Calculated properties

Compound & Symmetry & System & Functional & Remark & Result \\
\hline
Li-Ti-Ir-Sn compound LiTiIrSn & F$\bar{4}$3m & - & DFT-LDA & - & elastic constant C44 105.5 GPa; Poisson's ratio (Hill average) 0.303; longitudinal speed of sound in a polycrystal 5.128 km/s; transverse speed of sound in a polycrystal 2.725 km/s; elastic Debye temperature 369.3 K \\
La3YSc2O6 & C2/m & -0.5% uniaxial strain along [001] & r2SCAN meta-GGA & - & density of states within about 0.4 eV of the Fermi level 0.326 states/eV per atom; energy relative to the unstrained cell 0.232 meV/atom; uniaxial stress, positive in tension -0.707 GPa \\
Co-Cu-Pd-Ni compound Co$_{3}$Cu$_{2}$Pd$_{2}$Ni & P$\bar{4}$m2 & - & EAM (force field) & without LO-TO splitting & highest zone-center phonon frequency 273 cm⁻¹ \\
C$_{2}$Cl$_{4}$N$_{3}$P & Cmcm & at 1.5 GPa & DFT-LDA & - & hole mass (harmonic mean over directions) 1.319 m_e \\
Pt-Co compound PtCo$_{2}$ & Fd$\bar{3}$m & - & DFT-LDA & - & density of states within about 0.2 eV of the Fermi level 1.449 states/eV per atom; spin polarisation near the Fermi level -81.55 %; largest spin moment on one atom 1.743 μB \\
Mo$_{2}$Ta$_{4}$ZrHfC$_{6}$ & Pm & - & MACE-MPA-0 (machine-learned potential) & - & volume 12 Å³ per atom \\
Co-Ni-Ag-Cu compound CoNiAgCu & Pmm2 & +0.5% uniaxial strain along [001] & GGA-PBEsol & - & net magnetic moment 0.5 μB per atom \\
lead germanide PbGe$_{3}$ & P$\bar{4}$m2 & - & PET-OMat-S (machine-learned potential) & - & lowest optical phonon at the zone centre (negative if imaginary) 42.61 cm⁻¹ \\
tantalum tungsten silicide Ta$_{3}$W$_{2}$Si$_{3}$ & Imm2 & - & r2SCAN meta-GGA & - & formation energy 0.0 eV per atom \\
AlGa2N3 & Cmc21 & - & PET-OMAD-S (machine-learned potential) & - & volume 11 Å³ per atom \\
In7PBi4Sb2 & R3m & - & HSE12s & - & computed band gap 0.0 eV \\
Ga$_{4}$AlNAs$_{4}$ & R3m & - & PET-MAD-S 1.6 (machine-learned potential) & - & elastic constant C44 37.97 GPa; Poisson's ratio (Hill average) 0.361; Vickers hardness (empirical estimate) 3.584 GPa \\
Nb-Mo-Ir-Rh compound Nb$_{4}$Mo$_{8}$IrRh$_{3}$ & Cm & +1.5% biaxial strain in the (001) plane & r2SCAN meta-GGA & - & lattice constant a 10.20 Å; lattice constant b 10.17 Å; lattice constant c 7.091 Å; density 10.54 g/cm³; mean distance to the nearest neighbour 2.584 Å; shortest distance from Mo to its first shell of neighbours 2.490 Å \\
Sc-Ir-In compound Sc$_{2}$Ir$_{3}$In$_{2}$ & R3m & - & MACE-MPA-0 (machine-learned potential) & without LO-TO splitting & highest zone-center phonon frequency 207 cm⁻¹ \\
cesium mercury selenide Cs$_{2}$HgSe$_{2}$ & C2/m & +2.4% biaxial strain in the (001) plane & GGA-PBEsol & - & longest distance from Hg to its first shell of neighbours 2.437 Å; strain normal to the (001) plane -1.605 % \\
CdI2-type YbI$_{2}$ & - & - & TM & 4f levels left out & hole mass (harmonic mean over directions) 0.923 m_e \\
AgZnAsO4 & I-4 & - & HSE06 hybrid DFT & doubtful: two programs disagree under PBEsol & lattice constant c 8.377 Å \\
lead cadmium fluoride PbCdF$_{4}$ & P4/mmm & - & r2SCAN meta-GGA & - & hole mass (harmonic mean over directions) 2.291 m_e \\
Sr3SnSe & Pm-3m & - & B1WC & - & computed band gap 0.6 eV \\
palladium zinc oxide PdZnO$_{2}$ & R$\bar{3}$m & - & MACE-MPA-0 (machine-learned potential) & - & volume 12 Å³ per atom \\
Rh-Ni-Cu-Al compound RhNiCu$_{3}$Al$_{5}$ & P4mm & -1% biaxial strain in the (100) plane & r2SCAN meta-GGA & - & density of states within about 0.2 eV of the Fermi level 0.285 states/eV per atom; energy relative to the unstrained cell 1.171 meV/atom; mean in-plane stress, positive in tension -1.556 GPa \\
Zr-W-Pd compound Zr$_{6}$WPd & I4/mmm & on the lattice of Nb6WPd & SevenNet-0 (machine-learned potential) & - & shear modulus (Hill average) 17.69 GPa; Young's modulus (Hill average) 51.64 GPa; elastic constant C11 257.0 GPa; elastic constant C12 186.4 GPa; elastic constant C13 194.2 GPa; elastic constant C33 258.6 GPa \\
beta-FeSi$_{2}$ & - & - & HSE06 hybrid DFT & - & mean electron effective mass 2.77 electron masses \\
Zn$_{2}$Hg$_{2}$S$_{3}$Te & R3m & - & SevenNet-l3i5 (machine-learned potential) & - & volume 25 Å³ per atom \\
Cu$_{3}$AsS$_{4}$ & P$\bar{4}$3m & - & GGA-PBEsol & - & density of states within about 0.2 eV of the Fermi level 0.312 states/eV per atom \\
calcium cobalt nickel silicide CaCoNiSi$_{2}$ & P4$_{2}$/mmc & - & TASK & - & density of states within about 0.4 eV of the Fermi level 0.590 states/eV per atom \\
SiSb$_{2}$Te$_{4}$ & R3m & R3m order with 30% unlike pairs & r2SCAN+rVV10 & doubtful: the gap is so narrow that the bands may be crossed or inverted & computed band gap 0.1 eV \\
Pt-Ni compound Pt$_{4}$Ni & I4/mmm & - & r2SCAN meta-GGA & - & density of states within about 0.2 eV of the Fermi level 1.006 states/eV per atom; largest spin moment on one atom 1.075 μB \\
barium calcium sulfide BaCa$_{3}$S$_{4}$ & Cmmm & - & GGA-PBEsol & - & hole mass (harmonic mean over directions) 0.499 m_e; shear modulus (Hill average) 35.17 GPa; Young's modulus (Hill average) 87.37 GPa; Poisson's ratio (Hill average) 0.242; longitudinal speed of sound in a polycrystal 5.669 km/s \\
Ca-Au-Zn-Ga compound CaAuZn$_{2}$Ga & I4mm & - & rev-vdW-DF2 & doubtful: it includes the strain energy of another functional's geometry & formation energy -0.4 eV per atom \\
Mn2Fe3Pt2Co & Pmm2 & - & r2SCAN meta-GGA & doubtful: it relaxed to a cell whose proportions differ from the given one's by over 8% & volume 13 Å³ per atom \\
gadolinium silicide Gd$_{3}$Si$_{7}$ & Cmmm & - & GGA-PBEsol & - & lowest optical phonon at the zone centre (negative if imaginary) -36.16 cm⁻¹ \\